| Compound | System | Method | Remark | Result |
|---|---|---|---|---|
| a-ZnSnO3 | one H2 molecule, at one cell's bottleneck, centred 1.66 Å from the nearest atom of the undisturbed glass, closest contact H to O 1.68 Å, at the transition state | r²SCAN+rVV10 | a learned potential made the glass; for the intact gas, which may also react with the glass; the gas reacts beyond the saddle; the energy may include a settling of the glass; a lower path may be missing | harmonic wavenumber ν̃ of the highest-frequency guest mode in a rigid glass matrix 3790 cm-1; 2nd highest harmonic frequency of the guest (host atoms fixed) 1070 cm-1; 3rd highest harmonic frequency from the guest-only partial Hessian 920 cm-1; rigid-host harmonic frequency ω of guest mode 4 (in descending order of frequency) 730 cm-1; rigid-host harmonic frequency ω of guest mode 5 (in descending order of frequency) 570 cm-1 |
| a-Hf2Si2O5N2 | one H2O molecule, at one cell's lowest site, centred 2.17 Å from the nearest atom of the undisturbed glass, closest contact H to O 1.76 Å, at rest | r²SCAN+rVV10 | a learned potential made the glass; for the intact gas, which may also react with the glass | harmonic wavenumber ν̃ of the highest-frequency guest mode in a rigid glass matrix 3360 cm-1; 2nd highest harmonic frequency of the guest (host atoms fixed) 3320 cm-1; 3rd highest harmonic frequency from the guest-only partial Hessian 1620 cm-1; rigid-host harmonic frequency ω of guest mode 4 (in descending order of frequency) 850 cm-1; rigid-host harmonic frequency ω of guest mode 5 (in descending order of frequency) 750 cm-1; rigid-host harmonic frequency ω of guest mode 6 (in descending order of frequency) 660 cm-1 |
| a-TiSi2O6 | one CH4 molecule, at one cell's bottleneck, in a ring of 2 Ti, 5 Si and 7 O atoms, centred 1.8 Å from the nearest atom of the undisturbed glass, closest contact H to O 1.99 Å, at the transition state | r²SCAN+rVV10 | a learned potential made the glass; bonds of the glass change; a lower path may be missing | rigid-host harmonic frequency ω of guest mode 7 (in descending order of frequency) 1390 cm-1; rigid-host harmonic frequency ω of guest mode 8 (in descending order of frequency) 1340 cm-1; rigid-host harmonic frequency ω of guest mode 9 (in descending order of frequency) 1250 cm-1; rigid-host harmonic frequency ω of guest mode 10 (in descending order of frequency) 600 cm-1; rigid-host harmonic frequency ω of guest mode 11 (in descending order of frequency) 510 cm-1; rigid-host harmonic frequency ω of guest mode 12 (in descending order of frequency) 370 cm-1 |
| a-Y2Si2O7 | one H2O molecule, at one cell's lowest site, centred 2.35 Å from the nearest atom of the undisturbed glass, closest contact H to O 1.63 Å, at rest | r²SCAN+rVV10 | a learned potential made the glass; for the intact gas, which may also react with the glass | harmonic wavenumber ν̃ of the highest-frequency guest mode in a rigid glass matrix 3360 cm-1; 2nd highest harmonic frequency of the guest (host atoms fixed) 2880 cm-1; 3rd highest harmonic frequency from the guest-only partial Hessian 1640 cm-1; rigid-host harmonic frequency ω of guest mode 4 (in descending order of frequency) 1010 cm-1; rigid-host harmonic frequency ω of guest mode 5 (in descending order of frequency) 920 cm-1; rigid-host harmonic frequency ω of guest mode 6 (in descending order of frequency) 710 cm-1 |
| amorphous As2Se3 | one triplet O2 molecule, at one cell's bottleneck, centred 1.95 Å from the nearest atom of the undisturbed glass, closest contact O to As 2.74 Å, at the transition state | r²SCAN+rVV10 | a learned potential made the glass; the search can miss sites where the gas takes an electron or reacts; the top is approximate, as no saddle converged | harmonic wavenumber ν̃ of the highest-frequency guest mode in a rigid glass matrix 1460 cm-1; 2nd highest harmonic frequency of the guest (host atoms fixed) 190 cm-1; 3rd highest harmonic frequency from the guest-only partial Hessian 170 cm-1; rigid-host harmonic frequency ω of guest mode 4 (in descending order of frequency) 120 cm-1; rigid-host harmonic frequency ω of guest mode 5 (in descending order of frequency) 90 cm-1 |
| a-CaMgSi2O6 | one H2O molecule, at one cell's lowest site, centred 0.99 Å from the nearest atom of the undisturbed glass, closest contact H to O 1.41 Å, at rest | r²SCAN+rVV10 | a learned potential made the glass; bonds of the glass change; for the intact gas, which may also react with the glass | rigid-host harmonic frequency ω of guest mode 7 (in descending order of frequency) 410 cm-1; rigid-host harmonic frequency ω of guest mode 8 (in descending order of frequency) 300 cm-1; rigid-host harmonic frequency ω of guest mode 9 (in descending order of frequency) 250 cm-1 |
| a-Al2O3 | one triplet O2 molecule, at one cell's lowest site, centred 2.31 Å from the nearest atom of the undisturbed glass, closest contact O to Al 2.39 Å, at rest | r²SCAN+rVV10 | a learned potential made the glass; the search can miss sites where the gas takes an electron or reacts | harmonic wavenumber ν̃ of the highest-frequency guest mode in a rigid glass matrix 1520 cm-1; 2nd highest harmonic frequency of the guest (host atoms fixed) 240 cm-1; 3rd highest harmonic frequency from the guest-only partial Hessian 200 cm-1; rigid-host harmonic frequency ω of guest mode 4 (in descending order of frequency) 170 cm-1; rigid-host harmonic frequency ω of guest mode 5 (in descending order of frequency) 160 cm-1; rigid-host harmonic frequency ω of guest mode 6 (in descending order of frequency) 150 cm-1 |